| crystal | symmetry | case | theory | remark | result |
|---|---|---|---|---|---|
| PtCuAl2 | P4/mmm | - | PBEsol | - | stiffness matrix element C13 158.6 GPa; stiffness matrix element C33 184.3 GPa; stiffness matrix element C44 92.59 GPa; Poisson's ratio (Hill) 0.365; vL (polycrystal) 4.962 km/s; polycrystalline transverse sound velocity 2.288 km/s |
| LaRhSi3 | #107 | - | PW91 | - | cell volume per atom 18 Å3/atom |
| ordered Ba0.5Ca0.5CrO3 | #123 | biaxial ε∥ = -3%, (001) plane | MACE-MPA-0 (machine-learned potential) | not the ground state | cell volume per atom 12 Å3/atom |
| Ni4HfZrSi4 | Cmmm | -1% uniaxial strain along [010] | PBEsol | - | electronic DOS in a window of about ±0.2 eV centered on the Fermi energy 0.510 states/eV per atom; strain energy Es 0.696 meV/atom; uniaxial stress σ (positive in tension) -1.707 GPa |
| ordered PbZr0.5Ti0.5O3 | #99 | - | PBE | doubtful | average electron effective mass 0.93 mₑ |
| Hf3Ni2Si3 | #63 | biaxial ε∥ = -1%, (001) plane | MACE-MPA-0 (machine-learned potential) | - | strain energy Es 2.997 meV/atom; direction-averaged in-plane stress σip (positive for tension) -3.188 GPa |
| InGaS2 | P63mc | - | PBE+D3 | without LO-TO splitting | highest phonon wavenumber at q = 0 (without LO–TO splitting) 318 1/cm |
| WMoSe3Te | P3m1 | - | GLLB-SC | - | hole effective mass (harmonic mean over directions) 1.218 mₑ |
| ordered Ba1.5Sr1.5MnN3 | #174 | biaxial ε∥ = +1.5%, (0001) plane | PBEsol | - | electronic DOS in a window of about ±0.4 eV centered on the Fermi energy 0.453 states/eV per atom; spin polarization near EF 54.81 %; highest spin magnetic moment among all atomic sites 1.068 Bohr magnetons; strain energy Es 1.226 meV/atom; direction-averaged in-plane stress σip (positive for tension) 0.678 GPa |
| ordered Ge1.5Si1.5N4 | #6 | - | LDA | - | hole effective mass (harmonic mean over directions) 1.229 mₑ |
| NiCuAl2 | #123 | - | PBEsol | without LO-TO splitting | highest phonon wavenumber at q = 0 (without LO–TO splitting) 357 1/cm |
| AlN | P63/mmc | - | rev-vdW-DF2 | - | hole effective mass (harmonic mean over directions) 1.944 mₑ |
| Cu3Au-type Pd3Sn | - | uniaxial [111] strain of +0.5% | MACE-MPA-0+D3(BJ) (machine-learned potential) | without LO-TO splitting | highest phonon wavenumber at q = 0 (without LO–TO splitting) 211 1/cm |
| MoSi2-type HfPd2 | - | biaxial ε∥ = +1.6%, (001) plane | PBE | - | computed VBM–CBM gap 0.0 eV |
| Nb6PtAl | #115 | - | PET-OMat-S (machine-learned potential) | - | heat of formation -0.3 eV atom⁻¹ |
| WMo3N4 | P-6m2 | +3% biaxial strain in the (0001) plane, other dimensions held | PBE | - | computed VBM–CBM gap 0.0 eV |